tetragonal ZrGeO4 (zirconium orthogermanate) (I41/amd), +0.5% biaxial strain in the (001) plane by hybrid DFT (HSE06) -> calculated smallest direct gap 6.301 eV
trigonal TeBiBr (P3m1) by HLE17 -> calculated smallest direct gap 1.691 eV [measured: smallest direct gap 0.59 eV (absorption edge)]
monoclinic CdHgZn2S4 (cadmium mercury zinc sulfide) (Cm), +1.5% uniaxial strain along [010], other dimensions held by GW (G0W0 from HSE06) -> calculated smallest direct gap 2.336 eV
trigonal AgLi2LaP2 (silver lithium lanthanum phosphide) (P-3m1), +3% uniaxial strain along [0001], other dimensions held by GW (G0W0 from r²SCAN) -> calculated smallest direct gap 0.735 eV